{"compound": "TlTaO3", "space_group": "C2/m, no. 12", "method": "HSE06", "computed least direct gap [eV]": 4.21, "computed band gap with spin-orbit coupling [eV]": 3.66, "density [g/cm³]": 8.38, "energy above competing phases [meV/atom]": -54}
{"compound": "Cu2MgSnSe4", "space_group": "I-4", "method": "HSE06", "computed least direct gap [eV]": 0.97, "computed band gap with spin-orbit coupling [eV]": 0.89}
{"compound": "CuHg2GaSe4", "space_group": "I-42m, no. 121", "method": "HSE06", "computed least direct gap [eV]": 0.48}
{"compound": "SrAu2SiSe4", "space_group": "C222_1, no. 20", "method": "HSE06", "computed least direct gap [eV]": 1.75, "computed band gap with spin-orbit coupling [eV]": 1.27}